DFT results

Calculations on V2AlC MAX phase in P63/mmc (+2.25% biaxial strain in the (10-10) plane) with GGA-PBEsol yield a density of states within about 0.2 eV of the Fermi level of 0.588 states/eV per atom, an energy relative to the unstrained cell of 14.04 meV/atom and a mean in-plane stress, positive in tension of 8.377 GPa.